First-principles data

Formula	Space group	Theory	Remark	Highest zone-center phonon [cm-1]
In4GeS4	Pa-3	DFT-r2SCAN	without LO-TO splitting	327